Simulation summary

crystal  system  theory  remark  result
gaseous Hf(SiH3)Cl3  name: trichloro(silyl)hafnium  G0W0@ωB97X-D3(BJ)//ωB97X-D3(BJ)  not checked against measurements  negative of the energy of occupied level 1 relative to vacuum, counted from the highest, degenerate levels grouped 9.8 eV; negative of the energy of occupied level 2 relative to vacuum, counted from the highest, degenerate levels grouped 12.2 eV; negative of the energy of occupied level 3 relative to vacuum, counted from the highest, degenerate levels grouped 12.3 eV; negative of the energy of occupied level 4 relative to vacuum, counted from the highest, degenerate levels grouped 12.7 eV; negative of the energy of occupied level 5 relative to vacuum, counted from the highest, degenerate levels grouped 12.7 eV; negative of the energy of occupied level 6 relative to vacuum, counted from the highest, degenerate levels grouped 13.0 eV
gaseous InCp3  name: tris(cyclopentadienyl)indium  ωB97X-D3(BJ)  -  E_ZPE 6.821 eV
non-crystalline Ga2O3  Ga atom (bonded to 5 O; 3.78 Å from the defect) at an O vacancy holding two H (charge 0; as two H on metals; the missing O was bonded to 3 Ga; nearest metals Ga at 1.8 Å, Ga at 1.9 Å, Ga at 2.0 Å, Ga at 2.8 Å and Ga at 3.2 Å)  r2SCAN  such values missed their lab check; a learned potential made the glass  quadrupole interaction constant C_Q of the ⁷¹Ga nucleus -15.7 MHz; η_Q 0.76
Si–N bond scission in Si(OH)3-N(CH3)SiH3, a molecular model of SiCN, via acidic hydrolysis with H3O⁺ in water  3 further explicit waters, etchant at 1 mol/L, associative path  PBE0-D3(BJ)/SMD//B3LYP-D4  this method missed its lab check; the change with temperature is unreliable; ωB97M-V's Si-N barriers are far below those from measured etch rates  log₁₀(k_TST/s⁻¹) per bond (80 °C, [etchant] = 1 M) 6.0; log₁₀(k_TST/s⁻¹) per bond (160 °C, [etchant] = 1 M) 5.4
bare Ir(111)  surface Ir atom (bonded to H and 9 Ir, and to N of the adsorbate; 0.3 Å above the adsorbate-free surface's top heavy atom) beside the adsorbed product of the step NH2* → NH* + H* (earlier: NH2 is adsorbed alone), coverage 0.98 per nm²  RPBE ΔSCF on r²SCAN+rVV10 geometries  the product may have lower forms  E_B(Ir 4f7/2) (E_F = 0, calibrated to one experimental line) 60.86 eV; ΔBE(Ir 4f7/2) vs. the substrate peak 0.05 eV
a-InGaZnO (In:Ga:Zn = 5:1:6)  O atom (bonded to 2 In and 2 Zn; 3.24 Å from the defect) at an O vacancy (charge +2; the missing O was bonded to 3 In; nearest metals In at 2.1 Å, In at 2.3 Å, In at 2.4 Å, In at 3.0 Å and In at 3.2 Å)  LAK on r²SCAN geometries  such values missed their lab check; a learned potential made the glass  ¹⁷O quadrupole coupling constant (C_Q) -1.95 MHz
bare a-HfO2 modified by 2:1 F-for-O replacement (0.8/nm²)  recoil ejection of F from the surface, kick along the outward normal to the F atom, which has 2 F-Hf bonds to the surface and lies 0.57 Å below the highest atom, 1.19 nm² cell at 0 K, one trajectory after a recoil of 9.467 eV  r²SCAN molecular dynamics  the fragment may still share charge with the slab where its flight was stopped; a learned potential made the glass  rise in potential energy 50.77 fs into the simulation 6.22 eV; rise in potential energy 60.87 fs into the simulation 6.52 eV
gaseous W(CO)3(PMe3)  name: tricarbonyl(trimethylphosphine)tungsten  ωB97M-V//ωB97X-D3(BJ)  not checked against measurements  adiabatic IP 6.81 eV